Crystal, Space group, System, Theory, Remark, Result
NiCo6In, "P4/mmm, #123", on the lattice of NiCo6Al, PBEsol+DMFT, -, maximum long-time d-shell magnetic moment in the paramagnetic phase 0.633 μB; highest instantaneous on-site magnetic moment of the d electrons 1.556 μB; quasiparticle mass enhancement 2.009
Co2Ag3Ir3, "Amm2, #38", -, PBEsol+DMFT, -, maximum long-time d-shell magnetic moment in the paramagnetic phase 0.783 μB; highest instantaneous on-site magnetic moment of the d electrons 1.644 μB; quasiparticle mass enhancement 1.645
TiMnCrO6, "P312, #149", +3.6% shear strain between [0001] and [1-100], PBEsol+DMFT, not the ground state, maximum long-time d-shell magnetic moment in the paramagnetic phase 2.867 μB; highest instantaneous on-site magnetic moment of the d electrons 3.083 μB
Fe2Se3 (diiron triselenide), "R-3, #148", -, PBEsol+DMFT, -, maximum long-time d-shell magnetic moment in the paramagnetic phase 1.023 μB; highest instantaneous on-site magnetic moment of the d electrons 1.915 μB; quasiparticle mass enhancement 1.970
Mn6In2N, P4/mmm, -, PBEsol+DMFT, -, maximum long-time d-shell magnetic moment in the paramagnetic phase 3.593 μB; highest instantaneous on-site magnetic moment of the d electrons 3.725 μB
Ni2Se3, "R-3, #148", -1% biaxial strain in the (0001) plane, PBEsol+DMFT, -, maximum long-time d-shell magnetic moment in the paramagnetic phase 0.147 μB; highest instantaneous on-site magnetic moment of the d electrons 1.087 μB; quasiparticle mass enhancement 1.238
Pt4NiCd, "P4/mmm, #123", -, PBEsol+DMFT, -, maximum long-time d-shell magnetic moment in the paramagnetic phase 0.392 μB; highest instantaneous on-site magnetic moment of the d electrons 1.068 μB; quasiparticle mass enhancement 1.360
TiMoCo3Ga3, "P-4m2, #115", -, PBEsol+DMFT, -, maximum long-time d-shell magnetic moment in the paramagnetic phase 0.174 μB; highest instantaneous on-site magnetic moment of the d electrons 1.738 μB; quasiparticle mass enhancement 1.313
Ru4CoAl5, "P4/mmm, #123", -, PBEsol+DMFT, -, maximum long-time d-shell magnetic moment in the paramagnetic phase 0.146 μB; highest instantaneous on-site magnetic moment of the d electrons 1.398 μB; quasiparticle mass enhancement 1.230
Hf3NbCN3, "Amm2, #38", -, PBEsol+DMFT, -, maximum long-time d-shell magnetic moment in the paramagnetic phase 0.157 μB; highest instantaneous on-site magnetic moment of the d electrons 1.631 μB; quasiparticle mass enhancement 1.072
WFe2AuN, "P4/mmm, #123", -, PBEsol+DMFT, not the ground state, maximum long-time d-shell magnetic moment in the paramagnetic phase 1.537 μB; highest instantaneous on-site magnetic moment of the d electrons 2.243 μB; quasiparticle mass enhancement 3.307
MnCo4Ga3, "P4/mmm, #123", -, PBEsol+DMFT, -, maximum long-time d-shell magnetic moment in the paramagnetic phase 3.278 μB; highest instantaneous on-site magnetic moment of the d electrons 3.494 μB
MnNi5Ga6, "Immm, #71", -, PBEsol+DMFT, not the ground state, maximum long-time d-shell magnetic moment in the paramagnetic phase 1.713 μB; highest instantaneous on-site magnetic moment of the d electrons 2.463 μB; quasiparticle mass enhancement 2.405
Ti2Cu3, "Cmcm, #63", -, PBEsol+DMFT, -, maximum long-time d-shell magnetic moment in the paramagnetic phase 0.414 μB; highest instantaneous on-site magnetic moment of the d electrons 1.713 μB; quasiparticle mass enhancement 1.393
C14 Laves phase TaCo2, -, -, PBEsol+DMFT, -, maximum long-time d-shell magnetic moment in the paramagnetic phase 0.282 μB; highest instantaneous on-site magnetic moment of the d electrons 1.488 μB; quasiparticle mass enhancement 1.368
Ag2TiSe3, Cmc21, on the lattice of Ag2SnSe3, PBEsol+DMFT, -, maximum long-time d-shell magnetic moment in the paramagnetic phase 0.026 μB; highest instantaneous on-site magnetic moment of the d electrons 1.499 μB
MnCu3Zn4, P4/mmm, +0.75% biaxial strain in the (100) plane, PBEsol+DMFT, -, maximum long-time d-shell magnetic moment in the paramagnetic phase 2.663 μB; highest instantaneous on-site magnetic moment of the d electrons 3.008 μB
VMoB2, "P-1, #2", -, PBEsol+DMFT, -, maximum long-time d-shell magnetic moment in the paramagnetic phase 0.114 μB; highest instantaneous on-site magnetic moment of the d electrons 1.771 μB; quasiparticle mass enhancement 1.153
Ba4NiAsO8, "Cmmm, #65", on the lattice of Ba4NiSbO8, PBEsol+DMFT, -, maximum long-time d-shell magnetic moment in the paramagnetic phase 1.088 μB; highest instantaneous on-site magnetic moment of the d electrons 1.413 μB
FeAg12In3, "P4/mmm, #123", -, PBEsol+DMFT, -, maximum long-time d-shell magnetic moment in the paramagnetic phase 2.838 μB; highest instantaneous on-site magnetic moment of the d electrons 2.895 μB
HfPd2O6, "P-31m, #162", -, PBEsol+DMFT, -, maximum long-time d-shell magnetic moment in the paramagnetic phase 0.000 μB; highest instantaneous on-site magnetic moment of the d electrons 1.095 μB
Mn2Fe5Co, "P3m1, #156", -, PBEsol+DMFT, -, maximum long-time d-shell magnetic moment in the paramagnetic phase 0.498 μB; highest instantaneous on-site magnetic moment of the d electrons 2.083 μB; quasiparticle mass enhancement 1.547
ZrVSb, I4/mmm, -, PBEsol+DMFT, -, maximum long-time d-shell magnetic moment in the paramagnetic phase 0.272 μB; highest instantaneous on-site magnetic moment of the d electrons 1.886 μB; quasiparticle mass enhancement 1.225
Sc4Fe, "I4/m, #87", -, PBEsol+DMFT, -, maximum long-time d-shell magnetic moment in the paramagnetic phase 0.159 μB; highest instantaneous on-site magnetic moment of the d electrons 1.677 μB; quasiparticle mass enhancement 1.060